First-principles data

Within DD-PBE0 on HSE06 geometries, Fe on the Ga site next to a Li interstitial defect in wurtzite gallium nitride (charge +1, spin 5/2, about Cs symmetry, nucleus: Ga with 4 N at 1.94 to 1.95 Å, 3.2 Å from the atom with the most spin, mean of 2 alike) (remark: the isotropic part lacks core polarization) is found to have an isotropic ⁶⁹Ga hyperfine coupling a of 7.04 MHz and an axial ⁶⁹Ga hyperfine coupling b (A∥ = a + 2b) of 1.03 MHz.